Relaxed structures from a DFT study of a neutral Al atom on Si's site in clean Si(001)-2×1, with its top layer of Ge

They can include metastable forms and reference structures, such as a clean host or a free molecule. Learned potentials proposed many of the starting structures, and made any amorphous part.

A slab (AlGe16H32Si207, net moment 1 μB), relaxed in r2SCAN+rVV10 with the first 64 atoms held:
256
Lattice="15.3748 0 0 0 15.3748 0 0 0 32.5" pbc="T T F"
H 1.133 1.922 6
H 2.711 1.922 6
H 4.977 1.922 6
H 6.554 1.922 6
H 8.82 1.922 6
H 10.398 1.922 6
H 12.664 1.922 6
H 14.242 1.922 6
H 1.133 5.766 6
H 2.711 5.766 6
H 4.977 5.766 6
H 6.554 5.766 6
H 8.82 5.766 6
H 10.398 5.766 6
H 12.664 5.766 6
H 14.242 5.766 6
H 1.133 9.609 6
H 2.711 9.609 6
H 4.977 9.609 6
H 6.554 9.609 6
H 8.82 9.609 6
H 10.398 9.609 6
H 12.664 9.609 6
H 14.242 9.609 6
H 1.133 13.453 6
H 2.711 13.453 6
H 4.977 13.453 6
H 6.554 13.453 6
H 8.82 13.453 6
H 10.398 13.453 6
H 12.664 13.453 6
H 14.242 13.453 6
Si 0 1.922 6.968
Si 3.844 1.922 6.968
Si 7.687 1.922 6.968
Si 11.531 1.922 6.968
Si 0 5.766 6.968
Si 3.844 5.766 6.968
Si 7.687 5.766 6.968
Si 11.531 5.766 6.968
Si 0 9.609 6.968
Si 3.844 9.609 6.968
Si 7.687 9.609 6.968
Si 11.531 9.609 6.968
Si 0 13.453 6.968
Si 3.844 13.453 6.968
Si 7.687 13.453 6.968
Si 11.531 13.453 6.968
Si 0 0 8.327
Si 3.844 0 8.327
Si 7.687 0 8.327
Si 11.531 0 8.327
Si 0 3.844 8.327
Si 3.844 3.844 8.327
Si 7.687 3.844 8.327
Si 11.531 3.844 8.327
Si 0 7.687 8.327
Si 3.844 7.687 8.327
Si 7.687 7.687 8.327
Si 11.531 7.687 8.327
Si 0 11.531 8.327
Si 3.844 11.531 8.327
Si 7.687 11.531 8.327
Si 11.531 11.531 8.327
Si 1.922 0 9.682
Si 5.766 0 9.687
Si 9.609 0 9.682
Si 13.453 0 9.687
Si 1.922 3.845 9.681
Si 5.766 3.845 9.687
Si 9.609 3.844 9.682
Si 13.453 3.844 9.687
Si 1.922 7.686 9.681
Si 5.766 7.687 9.687
Si 9.609 7.687 9.681
Si 13.453 7.687 9.687
Si 1.922 11.53 9.681
Si 5.766 11.531 9.687
Si 9.609 11.531 9.681
Si 13.453 11.531 9.687
Si 1.922 1.923 11.037
Si 5.766 1.923 11.047
Si 9.609 1.923 11.038
Si 13.452 1.923 11.048
Si 1.922 5.766 11.039
Si 5.766 5.766 11.048
Si 9.609 5.766 11.038
Si 13.452 5.766 11.049
Si 1.922 9.608 11.036
Si 5.766 9.609 11.047
Si 9.609 9.608 11.037
Si 13.452 9.609 11.047
Si 1.922 13.451 11.038
Si 5.766 13.453 11.048
Si 9.609 13.453 11.037
Si 13.452 13.453 11.048
Si 0.006 1.924 12.4
Si 3.838 1.924 12.4
Si 7.693 1.923 12.401
Si 11.525 1.924 12.402
Si 0.006 5.766 12.402
Si 3.838 5.767 12.402
Si 7.694 5.766 12.402
Si 11.524 5.766 12.403
Si 0.006 9.607 12.399
Si 3.838 9.607 12.399
Si 7.694 9.607 12.401
Si 11.525 9.608 12.401
Si 0.006 13.453 12.402
Si 3.838 13.451 12.402
Si 7.694 13.452 12.402
Si 11.524 13.453 12.402
Si 0.007 0.003 13.757
Si 3.828 0.001 13.756
Si 7.694 0 13.759
Si 11.517 0.002 13.759
Si 0.011 3.845 13.761
Si 3.839 3.846 13.761
Si 7.701 3.844 13.761
Si 11.524 3.846 13.763
Si 0.005 7.688 13.762
Si 3.833 7.689 13.762
Si 7.695 7.687 13.763
Si 11.517 7.688 13.762
Si 0.013 11.528 13.757
Si 3.84 11.526 13.759
Si 7.702 11.528 13.76
Si 11.524 11.529 13.76
Si 1.917 0.006 15.138
Si 9.605 0.003 15.139
Si 13.45 0.005 15.094
Si 1.925 3.848 15.138
Si 5.771 3.844 15.101
Si 9.612 3.846 15.143
Si 13.456 3.847 15.102
Si 1.919 7.691 15.139
Si 5.763 7.686 15.104
Si 9.606 7.686 15.144
Si 13.447 7.688 15.102
Si 1.927 11.531 15.134
Si 5.772 11.519 15.1
Si 9.613 11.526 15.141
Si 13.457 11.527 15.096
Si 5.758 15.37 15.093
Si 5.762 1.916 16.443
Si 5.761 13.445 16.439
Si 13.46 13.455 16.436
Si 1.918 1.929 16.508
Si 9.607 1.924 16.51
Si 13.446 1.924 16.451
Si 1.921 5.77 16.505
Si 5.77 5.765 16.455
Si 9.609 5.766 16.514
Si 13.447 5.768 16.456
Si 1.924 9.614 16.506
Si 5.779 9.602 16.464
Si 9.611 9.606 16.516
Si 13.449 9.609 16.454
Si 1.923 13.454 16.498
Si 9.61 13.452 16.5
Si 3.873 1.923 17.833
Si 7.649 1.917 17.833
Si 11.557 1.933 17.844
Si 15.338 1.937 17.837
Si 3.872 5.768 17.835
Si 7.66 5.763 17.848
Si 11.557 5.768 17.849
Si 15.345 5.777 17.836
Si 3.877 9.61 17.836
Si 11.559 9.602 17.85
Si 15.346 9.623 17.834
Si 3.872 13.45 17.83
Si 7.652 13.437 17.821
Si 11.57 13.456 17.817
Si 15.35 13.46 17.828
Si 7.671 9.591 17.865
Si 15.35 0.008 19.184
Si 3.865 3.845 19.194
Si 7.621 3.834 19.195
Si 11.528 3.851 19.214
Si 15.293 3.861 19.199
Si 3.913 7.689 19.194
Si 7.696 7.664 19.238
Si 11.584 7.681 19.221
Si 15.351 7.703 19.19
Si 3.876 11.532 19.195
Si 7.634 11.53 19.201
Si 11.57 11.544 19.182
Si 15.314 11.545 19.195
Si 3.904 15.372 19.187
Si 7.651 15.355 19.173
Si 11.597 15.37 19.181
Si 9.622 15.318 20.428
Si 1.943 0.004 20.455
Si 1.89 3.844 20.453
Si 9.557 3.828 20.482
Si 9.656 7.646 20.54
Si 1.946 7.7 20.454
Si 1.903 11.535 20.46
Si 9.61 11.537 20.454
Si 13.481 0.011 20.627
Si 5.739 3.847 20.642
Si 5.794 7.695 20.645
Si 13.485 7.713 20.643
Si 5.747 11.532 20.645
Si 13.432 11.553 20.64
Si 5.786 15.364 20.629
Si 13.409 3.872 20.653
Si 9.62 1.863 21.715
Si 1.915 1.925 21.8
Si 1.907 5.772 21.778
Si 1.927 9.615 21.806
Si 9.62 9.622 21.765
Si 9.62 13.439 21.814
Si 1.924 13.459 21.796
Si 5.735 1.915 22.012
Si 13.457 1.934 22.012
Si 5.685 5.774 22.036
Si 5.772 9.612 22.038
Si 13.456 9.637 22.033
Si 5.766 13.454 22.038
Si 13.456 13.477 22.033
Al 9.59 5.674 22.068
Si 13.492 5.806 22.051
Si 7.768 1.942 23.208
Si 11.428 1.851 23.21
Si 3.756 1.792 23.308
Si 0.066 2.063 23.301
Si 0.104 5.657 23.296
Si 3.71 5.905 23.296
Si 3.774 9.484 23.308
Si 11.443 9.575 23.277
Si 7.799 9.725 23.253
Si 0.077 9.759 23.306
Si 0.081 13.341 23.296
Si 7.764 13.3 23.311
Si 3.765 13.584 23.3
Si 11.47 13.666 23.319
Si 7.502 5.765 23.523
Si 11.655 6.059 23.506
Ge 0.935 0.017 24.113
Ge 2.885 3.842 24.111
Ge 10.849 3.987 24.095
Ge 0.945 7.713 24.118
Ge 2.908 11.534 24.114
Ge 10.588 11.621 24.108
Ge 8.666 15.331 24.131
Ge 8.585 7.688 24.189
Ge 8.42 3.844 24.51
Ge 3.314 -0.001 24.918
Ge 11.046 0.11 24.916
Ge 0.51 3.857 24.911
Ge 3.319 7.695 24.921
Ge 8.21 11.501 24.908
Ge 0.529 11.551 24.914
Ge 10.993 7.856 24.984

A slab (AlGe16H32Si207, net moment 1 μB), relaxed in r2SCAN+rVV10 with the first 64 atoms held:
256
Lattice="15.3748 0 0 0 15.3748 0 0 0 32.5" pbc="T T F"
H 1.133 1.922 6
H 2.711 1.922 6
H 4.977 1.922 6
H 6.554 1.922 6
H 8.82 1.922 6
H 10.398 1.922 6
H 12.664 1.922 6
H 14.242 1.922 6
H 1.133 5.766 6
H 2.711 5.766 6
H 4.977 5.766 6
H 6.554 5.766 6
H 8.82 5.766 6
H 10.398 5.766 6
H 12.664 5.766 6
H 14.242 5.766 6
H 1.133 9.609 6
H 2.711 9.609 6
H 4.977 9.609 6
H 6.554 9.609 6
H 8.82 9.609 6
H 10.398 9.609 6
H 12.664 9.609 6
H 14.242 9.609 6
H 1.133 13.453 6
H 2.711 13.453 6
H 4.977 13.453 6
H 6.554 13.453 6
H 8.82 13.453 6
H 10.398 13.453 6
H 12.664 13.453 6
H 14.242 13.453 6
Si 0 1.922 6.968
Si 3.844 1.922 6.968
Si 7.687 1.922 6.968
Si 11.531 1.922 6.968
Si 0 5.766 6.968
Si 3.844 5.766 6.968
Si 7.687 5.766 6.968
Si 11.531 5.766 6.968
Si 0 9.609 6.968
Si 3.844 9.609 6.968
Si 7.687 9.609 6.968
Si 11.531 9.609 6.968
Si 0 13.453 6.968
Si 3.844 13.453 6.968
Si 7.687 13.453 6.968
Si 11.531 13.453 6.968
Si 0 0 8.327
Si 3.844 0 8.327
Si 7.687 0 8.327
Si 11.531 0 8.327
Si 0 3.844 8.327
Si 3.844 3.844 8.327
Si 7.687 3.844 8.327
Si 11.531 3.844 8.327
Si 0 7.687 8.327
Si 3.844 7.687 8.327
Si 7.687 7.687 8.327
Si 11.531 7.687 8.327
Si 0 11.531 8.327
Si 3.844 11.531 8.327
Si 7.687 11.531 8.327
Si 11.531 11.531 8.327
Si 1.922 0.001 9.681
Si 5.766 0 9.687
Si 9.609 0 9.681
Si 13.453 0 9.687
Si 1.922 3.845 9.681
Si 5.766 3.844 9.687
Si 9.609 3.844 9.681
Si 13.453 3.844 9.687
Si 1.922 7.686 9.681
Si 5.766 7.687 9.687
Si 9.609 7.687 9.682
Si 13.453 7.687 9.687
Si 1.922 11.531 9.682
Si 5.766 11.531 9.687
Si 9.609 11.531 9.682
Si 13.453 11.531 9.687
Si 1.922 1.923 11.036
Si 5.766 1.922 11.047
Si 9.609 1.923 11.037
Si 13.452 1.923 11.047
Si 1.922 5.765 11.039
Si 5.766 5.765 11.048
Si 9.609 5.765 11.038
Si 13.452 5.765 11.048
Si 1.922 9.608 11.037
Si 5.766 9.608 11.048
Si 9.609 9.609 11.038
Si 13.452 9.608 11.048
Si 1.922 13.455 11.038
Si 5.766 13.453 11.048
Si 9.609 13.453 11.037
Si 13.452 13.453 11.048
Si 0.006 1.923 12.399
Si 3.838 1.924 12.399
Si 7.694 1.924 12.401
Si 11.525 1.923 12.401
Si 0.006 5.764 12.402
Si 3.839 5.765 12.402
Si 7.694 5.765 12.402
Si 11.525 5.765 12.402
Si 0.007 9.606 12.4
Si 3.838 9.608 12.4
Si 7.694 9.608 12.402
Si 11.525 9.608 12.402
Si 0.006 13.453 12.401
Si 3.838 13.456 12.402
Si 7.694 13.454 12.402
Si 11.524 13.454 12.402
Si 0.013 0.002 13.757
Si 3.84 0.006 13.759
Si 7.702 0.002 13.76
Si 11.524 0.002 13.76
Si 0.005 3.842 13.762
Si 3.833 3.843 13.762
Si 7.695 3.844 13.763
Si 11.517 3.844 13.762
Si 0.011 7.686 13.761
Si 3.839 7.686 13.761
Si 7.701 7.686 13.761
Si 11.524 7.686 13.763
Si 0.007 11.528 13.757
Si 3.828 11.531 13.756
Si 7.694 11.53 13.759
Si 11.517 11.53 13.759
Si 1.927 0 15.134
Si 5.773 0.012 15.1
Si 9.613 0.006 15.141
Si 13.458 0.004 15.096
Si 1.919 3.84 15.138
Si 5.764 3.845 15.104
Si 9.606 3.845 15.144
Si 13.447 3.843 15.102
Si 1.925 7.683 15.138
Si 5.771 7.686 15.101
Si 9.612 7.685 15.143
Si 13.456 7.684 15.102
Si 1.917 11.526 15.138
Si 5.758 11.535 15.093
Si 9.605 11.528 15.139
Si 13.45 11.526 15.094
Si 5.763 9.615 16.442
Si 5.761 13.461 16.439
Si 13.46 13.451 16.436
Si 1.924 1.918 16.505
Si 5.78 1.929 16.464
Si 9.611 1.926 16.516
Si 13.449 1.922 16.453
Si 1.921 5.762 16.505
Si 5.77 5.765 16.456
Si 9.61 5.765 16.514
Si 13.448 5.763 16.456
Si 1.918 9.602 16.507
Si 9.607 9.607 16.51
Si 13.446 9.607 16.451
Si 1.923 13.452 16.498
Si 9.61 13.454 16.5
Si 3.877 1.921 17.836
Si 11.559 1.929 17.85
Si 15.346 1.909 17.833
Si 3.872 5.764 17.835
Si 7.66 5.77 17.849
Si 11.558 5.762 17.849
Si 15.345 5.755 17.836
Si 3.873 9.609 17.833
Si 7.65 9.615 17.832
Si 11.557 9.598 17.845
Si 15.338 9.595 17.836
Si 11.57 13.449 17.818
Si 15.35 13.447 17.828
Si 3.871 13.456 17.83
Si 7.651 13.469 17.821
Si 7.672 1.942 17.865
Si 3.874 -0.001 19.194
Si 7.633 0.002 19.2
Si 3.913 3.842 19.193
Si 11.584 3.85 19.221
Si 15.351 3.828 19.19
Si 7.698 3.868 19.239
Si 3.865 7.686 19.193
Si 7.621 7.698 19.194
Si 11.528 7.68 19.214
Si 15.294 7.671 19.199
Si 3.903 11.534 19.187
Si 11.597 11.536 19.181
Si 15.35 11.523 19.183
Si 7.65 11.551 19.173
Si 11.57 15.361 19.182
Si 15.314 15.362 19.194
Si 9.622 11.584 20.428
Si 1.947 3.83 20.453
Si 9.658 3.884 20.543
Si 1.89 7.688 20.452
Si 9.557 7.7 20.482
Si 1.942 11.526 20.454
Si 1.902 15.371 20.46
Si 9.609 15.366 20.453
Si 5.746 0 20.643
Si 5.794 3.838 20.644
Si 13.485 3.818 20.642
Si 5.739 7.685 20.641
Si 5.786 11.544 20.629
Si 13.481 11.52 20.627
Si 13.432 15.353 20.64
Si 13.41 7.658 20.652
Si 9.619 9.664 21.714
Si 1.927 1.916 21.807
Si 9.617 1.905 21.764
Si 1.909 5.759 21.774
Si 1.915 9.606 21.801
Si 1.924 13.447 21.794
Si 9.618 13.464 21.812
Si 5.771 1.921 22.036
Si 13.456 1.895 22.034
Si 5.686 5.76 22.035
Si 5.733 9.617 22.012
Si 13.457 9.596 22.012
Si 13.457 13.429 22.033
Si 5.765 13.454 22.037
Si 13.494 5.725 22.051
Al 9.588 5.857 22.071
Si 7.797 1.811 23.25
Si 7.768 9.596 23.206
Si 11.427 9.68 23.208
Si 0.077 1.771 23.307
Si 11.442 1.959 23.277
Si 3.775 2.053 23.309
Si 3.71 5.632 23.293
Si 0.107 5.872 23.293
Si 0.066 9.466 23.301
Si 3.756 9.744 23.309
Si 11.469 13.244 23.318
Si 3.764 13.326 23.298
Si 0.082 13.562 23.295
Si 7.762 13.611 23.312
Si 11.656 5.475 23.505
Si 7.501 5.772 23.525
Ge 2.909 0.003 24.113
Ge 0.948 3.816 24.116
Ge 10.852 7.546 24.101
Ge 2.886 7.694 24.111
Ge 0.936 11.512 24.113
Ge 8.664 11.582 24.132
Ge 10.583 15.289 24.105
Ge 8.581 3.848 24.186
Ge 8.421 7.695 24.511
Ge 8.207 0.037 24.907
Ge 3.321 3.842 24.921
Ge 0.511 7.671 24.91
Ge 11.045 11.424 24.913
Ge 3.315 11.537 24.918
Ge 0.53 15.352 24.913
Ge 10.988 3.678 24.98

A slab (AlGe16H32Si207, net moment 1 μB), relaxed in r2SCAN+rVV10 with the first 64 atoms held:
256
Lattice="15.3748 0 0 0 15.3748 0 0 0 32.5" pbc="T T F"
H 1.133 1.922 6
H 2.711 1.922 6
H 4.977 1.922 6
H 6.554 1.922 6
H 8.82 1.922 6
H 10.398 1.922 6
H 12.664 1.922 6
H 14.242 1.922 6
H 1.133 5.766 6
H 2.711 5.766 6
H 4.977 5.766 6
H 6.554 5.766 6
H 8.82 5.766 6
H 10.398 5.766 6
H 12.664 5.766 6
H 14.242 5.766 6
H 1.133 9.609 6
H 2.711 9.609 6
H 4.977 9.609 6
H 6.554 9.609 6
H 8.82 9.609 6
H 10.398 9.609 6
H 12.664 9.609 6
H 14.242 9.609 6
H 1.133 13.453 6
H 2.711 13.453 6
H 4.977 13.453 6
H 6.554 13.453 6
H 8.82 13.453 6
H 10.398 13.453 6
H 12.664 13.453 6
H 14.242 13.453 6
Si 0 1.922 6.968
Si 3.844 1.922 6.968
Si 7.687 1.922 6.968
Si 11.531 1.922 6.968
Si 0 5.766 6.968
Si 3.844 5.766 6.968
Si 7.687 5.766 6.968
Si 11.531 5.766 6.968
Si 0 9.609 6.968
Si 3.844 9.609 6.968
Si 7.687 9.609 6.968
Si 11.531 9.609 6.968
Si 0 13.453 6.968
Si 3.844 13.453 6.968
Si 7.687 13.453 6.968
Si 11.531 13.453 6.968
Si 0 0 8.327
Si 3.844 0 8.327
Si 7.687 0 8.327
Si 11.531 0 8.327
Si 0 3.844 8.327
Si 3.844 3.844 8.327
Si 7.687 3.844 8.327
Si 11.531 3.844 8.327
Si 0 7.687 8.327
Si 3.844 7.687 8.327
Si 7.687 7.687 8.327
Si 11.531 7.687 8.327
Si 0 11.531 8.327
Si 3.844 11.531 8.327
Si 7.687 11.531 8.327
Si 11.531 11.531 8.327
Si 1.922 0 9.682
Si 5.765 0 9.687
Si 9.609 0 9.682
Si 13.453 0 9.684
Si 1.922 3.844 9.682
Si 5.766 3.844 9.688
Si 9.609 3.844 9.682
Si 13.453 3.844 9.687
Si 1.922 7.687 9.682
Si 5.765 7.688 9.687
Si 9.609 7.688 9.682
Si 13.453 7.688 9.687
Si 1.922 11.531 9.682
Si 5.766 11.531 9.687
Si 9.609 11.531 9.682
Si 13.453 11.531 9.687
Si 1.923 1.921 11.039
Si 5.766 1.921 11.048
Si 9.609 1.922 11.039
Si 13.453 1.919 11.045
Si 1.922 5.765 11.038
Si 5.766 5.766 11.048
Si 9.609 5.766 11.039
Si 13.453 5.766 11.047
Si 1.923 9.609 11.038
Si 5.766 9.609 11.048
Si 9.609 9.609 11.038
Si 13.453 9.609 11.047
Si 1.923 13.453 11.039
Si 5.766 13.453 11.047
Si 9.609 13.454 11.039
Si 13.453 13.456 11.044
Si 0.004 1.918 12.399
Si 3.839 1.922 12.403
Si 7.692 1.922 12.403
Si 11.527 1.919 12.399
Si 0.005 5.765 12.401
Si 3.838 5.767 12.402
Si 7.692 5.766 12.402
Si 11.525 5.767 12.402
Si 0.006 9.609 12.401
Si 3.838 9.609 12.403
Si 7.693 9.609 12.402
Si 11.526 9.61 12.401
Si 0.005 13.456 12.399
Si 3.84 13.453 12.403
Si 7.692 13.453 12.403
Si 11.527 13.457 12.399
Si 0.014 0 13.763
Si 3.84 0 13.763
Si 7.7 0 13.763
Si 11.525 0.001 13.763
Si 0.002 3.839 13.755
Si 3.833 3.845 13.761
Si 7.692 3.844 13.761
Si 11.522 3.841 13.755
Si 0.013 7.687 13.76
Si 3.838 7.688 13.762
Si 7.699 7.687 13.762
Si 11.526 7.688 13.761
Si 0.003 11.535 13.755
Si 3.833 11.531 13.761
Si 7.693 11.53 13.761
Si 11.523 11.535 13.755
Si 1.929 0 15.143
Si 5.771 0 15.106
Si 9.612 0 15.142
Si 13.459 0.001 15.102
Si 1.912 3.839 15.129
Si 5.761 3.849 15.105
Si 9.61 3.84 15.13
Si 13.448 3.845 15.1
Si 1.925 7.688 15.139
Si 5.769 7.688 15.104
Si 9.613 7.688 15.139
Si 13.458 7.688 15.102
Si 1.913 11.537 15.13
Si 5.762 11.526 15.105
Si 9.611 11.537 15.13
Si 13.449 11.531 15.099
Si 1.926 1.925 16.507
Si 5.767 1.926 16.454
Si 9.608 1.924 16.506
Si 13.454 1.924 16.452
Si 1.916 5.755 16.494
Si 5.766 5.77 16.461
Si 9.615 5.757 16.495
Si 13.453 5.766 16.453
Si 1.916 9.62 16.494
Si 5.766 9.605 16.461
Si 9.615 9.62 16.495
Si 13.454 9.61 16.454
Si 5.767 13.449 16.454
Si 1.926 13.451 16.508
Si 9.608 13.451 16.507
Si 13.455 13.452 16.451
Si 3.876 1.93 17.844
Si 7.659 1.927 17.844
Si 11.558 1.926 17.836
Si 15.35 1.926 17.836
Si 3.854 5.77 17.827
Si 7.675 5.774 17.829
Si 11.558 5.768 17.837
Si 15.347 5.77 17.837
Si 3.855 9.606 17.828
Si 7.676 9.603 17.829
Si 11.558 9.608 17.837
Si 15.349 9.607 17.838
Si 3.877 13.446 17.845
Si 7.659 13.449 17.844
Si 11.56 13.449 17.835
Si 15.35 13.452 17.837
Si 3.876 0.001 19.195
Si 7.624 0 19.202
Si 11.557 -0.001 19.187
Si 15.315 0.002 19.19
Si 11.596 3.848 19.197
Si 15.353 3.849 19.195
Si 3.914 3.856 19.204
Si 7.661 3.855 19.199
Si 3.828 7.687 19.175
Si 7.656 7.688 19.181
Si 11.562 7.688 19.203
Si 15.298 7.689 19.205
Si 3.915 11.52 19.205
Si 7.661 11.52 19.2
Si 11.596 11.528 19.197
Si 15.353 11.53 19.197
Si 1.904 0.003 20.456
Si 9.591 -0.001 20.461
Si 9.632 3.85 20.464
Si 1.948 3.852 20.466
Si 1.884 7.69 20.454
Si 9.594 7.688 20.456
Si 1.949 11.528 20.467
Si 9.633 11.526 20.464
Si 13.428 0.002 20.629
Si 13.48 3.847 20.641
Si 13.424 7.688 20.642
Si 13.481 11.53 20.641
Si 5.742 0.002 20.652
Si 5.794 3.85 20.66
Al 5.731 7.692 20.678
Si 5.796 11.529 20.662
Si 1.92 1.923 21.798
Si 9.614 1.923 21.797
Si 1.929 5.772 21.812
Si 9.601 5.768 21.811
Si 1.929 9.609 21.814
Si 9.602 9.607 21.811
Si 1.921 13.459 21.798
Si 9.614 13.45 21.801
Si 13.454 1.919 22.022
Si 13.452 5.769 22.035
Si 13.452 9.609 22.035
Si 13.455 13.459 22.021
Si 5.769 1.92 22.05
Si 5.765 5.702 22.137
Si 5.766 9.674 22.14
Si 5.769 13.457 22.05
Si 0.071 1.789 23.291
Si 7.78 1.807 23.304
Si 11.462 2.047 23.295
Si 3.759 2.062 23.304
Si 3.753 5.618 23.346
Si 11.455 5.638 23.305
Si 0.073 5.893 23.306
Si 7.772 5.879 23.346
Si 0.072 9.482 23.308
Si 7.777 9.513 23.345
Si 11.457 9.739 23.306
Si 3.753 9.764 23.348
Si 3.761 13.317 23.307
Si 11.465 13.331 23.296
Si 0.073 13.585 23.291
Si 7.777 13.582 23.31
Ge 2.881 0.002 24.105
Ge 10.596 0.002 24.117
Ge 0.912 3.837 24.126
Ge 2.891 7.69 24.141
Ge 10.601 7.689 24.13
Ge 0.912 11.537 24.128
Ge 8.687 3.838 24.152
Ge 8.688 11.553 24.157
Ge 0.507 0 24.913
Ge 8.223 0.008 24.925
Ge 11.065 3.836 24.923
Ge 0.51 7.687 24.918
Ge 8.231 7.694 24.944
Ge 11.067 11.545 24.923
Ge 3.269 3.822 24.952
Ge 3.27 11.557 24.955
